Computed values

Q: What does r²SCAN give for ternary skutterudite Ge$_{3}$Ir$_{2}$Se$_{3}$?
A: The electrons per atom (filled shells, Ge 4s) is 1.5, the band centre from the valence band top (filled shells, Ge 4s) is -8.64 eV, the electrons per atom (filled shells, Ge 4p) is 2.4, the band centre from the valence band top (filled shells, Ge 4p) is -3.86 eV, the electrons per atom (filled shells, Ir 5d) is 7.9 and the band centre from the valence band top (filled shells, Ir 5d) is -3.20 eV.

Task: estimate the r²SCAN result for orthorhombic LaEuPd$_{2}$ in Amm2, No. 38.
Answer: electrons per atom (filled shells, La 5d) 2.0, band centre from the Fermi level (filled shells, La 5d) -2.29 eV, electrons per atom (filled shells, La 4f) 0.2, band centre from the Fermi level (filled shells, La 4f) -2.32 eV, electrons per atom (filled shells, Eu 5d) 1.5 and band centre from the Fermi level (filled shells, Eu 5d) -2.20 eV

Q: What does r²SCAN+U+rVV10 give for monoclinic K$_{2}$MnBr$_{6}$ in P2$_{1}$/c, No. 14?
A: The electrons per atom (filled shells, K 3p) is 6.0, the band centre from the valence band top (filled shells, K 3p) is -12.15 eV, the electrons per atom (filled shells, Mn 3d) is 5.2, the band centre from the valence band top (filled shells, Mn 3d) is -3.97 eV, the electrons per atom (filled shells, Br 4p) is 5.5 and the band centre from the valence band top (filled shells, Br 4p) is -1.60 eV.

Task: estimate the r²SCAN+rVV10 result for β-GaSe in P63/mmc.
Answer: electrons per atom (filled shells, Ga 4s) 1.1, band centre from the valence band top (filled shells, Ga 4s) -6.87 eV, electrons per atom (filled shells, Ga 4p) 1.8, electrons per atom (filled shells, Se 4p) 4.4 and band centre from the valence band top (filled shells, Se 4p) -3.28 eV

Task: estimate the r²SCAN result for cubic perovskite BaBiO$_{3}$.
Answer: electrons per atom (filled shells, O 2p) 5.1 and band centre from the Fermi level (filled shells, O 2p) -3.44 eV

Q: What does r²SCAN give for monoclinic HfZr$_{5}$C$_{5}$ in C2/m, No. 12?
A: The electrons per atom (filled shells, Hf 5d) is 2.8, the electrons per atom (filled shells, Zr 4d) is 2.8, the electrons per atom (filled shells, C 2p) is 3.3 and the band centre from the Fermi level (filled shells, C 2p) is -2.86 eV.

Task: estimate the r²SCAN result for orthorhombic ZrGa$_{6}$Al in Cmmm, No. 65.
Answer: electrons per atom (filled shells, Al 3p) 1.9 and band centre from the Fermi level (filled shells, Al 3p) -4.33 eV

Task: estimate the r²SCAN result for orthorhombic BaLaGa$_{4}$ in Immm, No. 71.
Answer: electrons per atom (filled shells, Ba 5p) 5.9, band centre from the Fermi level (filled shells, Ba 5p) -13.25 eV, electrons per atom (filled shells, La 5d) 1.9, band centre from the Fermi level (filled shells, La 5d) -1.67 eV, electrons per atom (filled shells, La 4f) 0.1 and band centre from the Fermi level (filled shells, La 4f) -1.20 eV

Q: What does r²SCAN give for cubic LaYPtAg in F$\bar{4}$3m, No. 216?
A: The electrons per atom (filled shells, La 5d) is 2.4, the band centre from the Fermi level (filled shells, La 5d) is -2.39 eV, the electrons per atom (filled shells, La 4f) is 0.2, the band centre from the Fermi level (filled shells, La 4f) is -2.26 eV, the electrons per atom (filled shells, Y 4d) is 1.9 and the band centre from the Fermi level (filled shells, Y 4d) is -2.37 eV.

Task: estimate the r²SCAN+rVV10 result for Sr2PaScAs4 in P2/m.
Answer: electrons per atom (filled shells, Pa 6d) 2.9, electrons per atom (filled shells, Pa 5f) 1.6, band centre from the valence band top (filled shells, Pa 5f) -0.97 eV, electrons per atom (filled shells, Sc 3d) 1.6, electrons per atom (filled shells, As 4s) 1.6 and band centre from the valence band top (filled shells, As 4s) -9.69 eV

Task: estimate the r²SCAN+rVV10 result for monoclinic La$_{5}$Te$_{7}$ in C2/m, No. 12.
Answer: electrons per atom (filled shells, La 5d) 1.9, electrons per atom (filled shells, La 4f) 0.2, band centre from the Fermi level (filled shells, La 4f) -2.57 eV, electrons per atom (filled shells, Te 5s) 1.7, band centre from the Fermi level (filled shells, Te 5s) -11.58 eV and electrons per atom (filled shells, Te 5p) 4.5

Task: estimate the r²SCAN result for tetragonal Sr$_{2}$Cu$_{3}$ZnAs$_{4}$ in P$\bar{4}$m2, No. 115.
Answer: electrons per atom (filled shells, As 4p) 4.3 and band centre from the Fermi level (filled shells, As 4p) -3.50 eV